Task: estimate the LAK result for rhombohedral SrAg$_{4}$PSb (space group R3m).
Answer: density of states within about 0.4 eV of the Fermi level 0.117 states/eV per atom

Q: What does r2SCAN+rVV10 give for orthorhombic ordered W$_{0.6}$Mo$_{0.4}$Si$_{2}$ (space group Fmmm)?
A: The density of states within about 0.4 eV of the Fermi level is 0.094 states/eV per atom.

Task: estimate the rev-vdW-DF2 result for a neutral H interstitial in TiMoN2 (space group P-3m1) (under +0.5% of biaxial strain in the (0001) plane, 36-atom cell).
Answer: density of states within about 0.4 eV of the Fermi level 0.334 states/eV per atom

Task: estimate the r2SCAN+SOC result for neutral niobium on the tantalum site (site 1 of 2) in orthorhombic ordered Ta$_{0.75}$Nb$_{0.25}$C (space group Cmmm) (32-atom cell).
Answer: density of states within about 0.4 eV of the Fermi level 0.316 states/eV per atom

Q: What does PBE+D3(BJ) give for trigonal HfSTe (space group P3m1)?
A: The density of states within about 0.4 eV of the Fermi level is 0.211 states/eV per atom.

Q: What does PBEsol give for a nickel dopant on a platinum site (next to 8 Co, 2 Pd and 2 Pt) in orthorhombic Co$_{4}$Pt$_{3}$Pd (space group Cmmm) (8.33% Ni)?
A: The density of states within about 0.4 eV of the Fermi level is 1.190 states/eV per atom, the spin polarisation near the Fermi level is -60.95 %, the net spin moment of the cell is 35.53 μB and the largest spin moment on one atom is 1.831 μB.

Q: What does WC give for a chromium dopant on a tungsten site (3-fold site) in hexagonal W$_{3}$AlC$_{2}$ (space group P6$_{3}$/mmc) (16.7% Cr)?
A: The density of states within about 0.4 eV of the Fermi level is 0.670 states/eV per atom.

Q: What does MS2 give for Hf3Zr2N5 (space group Immm)?
A: The density of states within about 0.4 eV of the Fermi level is 0.300 states/eV per atom.

Task: estimate the LDA result for a neutral Se vacancy (site 3 of 4) in TaW3Se4Te4 (space group P3m1) (36-atom cell).
Answer: density of states within about 0.4 eV of the Fermi level 0.370 states/eV per atom

Q: What does vdW-DF-C09 give for an iron dopant on a nickel site in MnP-type NiSi (12.5% Fe)?
A: The density of states within about 0.4 eV of the Fermi level is 0.311 states/eV per atom.

Q: What does PBE give for rhombohedral Si$_{2}$CGe (space group R3m) (under +0.5% of biaxial strain in the (0001) plane (on the ordered crystal's own axes))?
A: The density of states within about 0.4 eV of the Fermi level is 0.204 states/eV per atom.

Q: What does LAK give for a titanium dopant on a zirconium site in trigonal ZrReSi (space group P31m) (1 in 9)?
A: The density of states within about 0.4 eV of the Fermi level is 0.237 states/eV per atom.

Q: What does PBEsol give for a fluorine dopant on a nitrogen site (site 2 of 2) in δ3-MoN (1 in 16)?
A: The density of states within about 0.4 eV of the Fermi level is 0.411 states/eV per atom.

Q: What does r²SCAN give for tetragonal Mg$_{2}$SnPBr$_{3}$ (space group P4/mmm)?
A: The density of states within about 0.4 eV of the Fermi level is 0.096 states/eV per atom.

Task: estimate the LAK result for hexagonal V$_{2}$InC (space group P6$_{3}$/mmc) (under +1.5% of biaxial strain in the (0001) plane (on the ordered crystal's own axes)).
Answer: density of states within about 0.4 eV of the Fermi level 0.678 states/eV per atom

Q: What does AM05 give for tetragonal LaAl$_{6}$ (space group P4/nbm)?
A: The density of states within about 0.4 eV of the Fermi level is 0.280 states/eV per atom.

Task: estimate the PBE result for NaCl-type InSe.
Answer: density of states within about 0.4 eV of the Fermi level 0.453 states/eV per atom

Task: estimate the r²SCAN result for a gallium dopant on a silicon site (site 1 of 2) in monoclinic ordered Pt$_{2}$Ge$_{0.25}$Si$_{0.75}$ (space group C2/m) (16.7% Ga).
Answer: density of states within about 0.4 eV of the Fermi level 0.275 states/eV per atom

Task: estimate the r²SCAN result for neutral molybdenum on the tungsten site (site 2 of 2) in orthorhombic W$_{2}$MoN$_{3}$ (space group Amm2) (30-atom cell).
Answer: density of states within about 0.4 eV of the Fermi level 0.528 states/eV per atom

Q: What does PBE give for a neutral Pd vacancy in delafossite PdCoO2 (space group R-3m) (28-atom cell) (remark: doubtful)?
A: The density of states within about 0.4 eV of the Fermi level is 0.465 states/eV per atom.

Q: What does PBEsol give for a neutral nitrogen vacancy in hexagonal ordered W$_{0.5}$Mo$_{0.5}$N (space group P6$_{3}$/mmc) (32-atom cell)?
A: The density of states within about 0.4 eV of the Fermi level is 0.400 states/eV per atom.

Task: estimate the rSCAN result for a lutetium dopant on a scandium site in hexagonal ScSn$_{3}$ (space group P6$_{3}$/mmc) (25% Lu).
Answer: density of states within about 0.4 eV of the Fermi level 0.522 states/eV per atom

Task: estimate the LAK result for tetragonal AgSbTeSe (space group I$\bar{4}$m2).
Answer: density of states within about 0.4 eV of the Fermi level 0.364 states/eV per atom

Task: estimate the LDA result for a gallium dopant on an aluminum site (site 5 of 8) in orthorhombic Ti$_{3}$MoAl$_{8}$ (space group Imm2) (12.5% Ga).
Answer: density of states within about 0.4 eV of the Fermi level 0.549 states/eV per atom